Computed values

Compound  Space group  Theory  Absolute difference between majority- and minority-spin VBM energies [eV]  E_CBM(opposite spin) − E_CBM [eV]
trigonal GdSiBO5  #144  r2SCAN meta-GGA  0.01  1.60
monoclinic Gd3(BO3)2F3  #15  r2SCAN meta-GGA  0.01  0.20
La2EuS4  I-42d  r2SCAN meta-GGA  2.13  0.11
tetragonal CaZn2MnF8  #82  r2SCAN+U  1.44  0.29
MnUF6·3H2O  C2/c  r2SCAN+U  2.68  1.03
trigonal MgPaPuO6  #163  r2SCAN+U  0.09  0.43
triclinic Fe3O2F4  #1  r2SCAN+U  1.11  0.36
orthorhombic PuCl2F2  #65  r2SCAN+rVV10  1.03  1.16
trigonal LaUTiO6  #163  r2SCAN+U  1.20  0.18
monoclinic C36H42Cr  #5  r2SCAN+rVV10  0.19  0.02
Ca2V3O8  C2/m  r2SCAN+U  1.67  0.67
Sr3Y2BiCu3FeO12  Amm2  r2SCAN+U  0.00  0.24
orthorhombic Na2VBr4  #65  r2SCAN+U+rVV10  1.70  0.74
monoclinic Tl3CeY2S6  #12  r2SCAN+rVV10  0.92  0.15
Tl2CdUBr8  P2/m  r2SCAN+U  0.13  1.01
alpha-Ni2P2O7  -  r2SCAN+U  0.05  0.05
Pa2ICl8  C2/m  r2SCAN+rVV10  2.09  0.42
orthorhombic UBr2Cl  #63  r2SCAN+rVV10  2.74  0.72
orthorhombic RaMn3(PO4)3  #74  r2SCAN+U  1.29  3.10
K2NbSi6O15  P-1  r2SCAN meta-GGA  3.78  0.48
trigonal SrCeInBr6  #163  r2SCAN+U  0.20  0.85
monoclinic Sr2AgCl6  #14  r2SCAN+rVV10  0.17  4.48
orthorhombic Cs2PdAuO4  #38  r2SCAN meta-GGA  0.22  1.80
monoclinic Li3AgPu2S6  #12  r2SCAN meta-GGA  0.37  1.37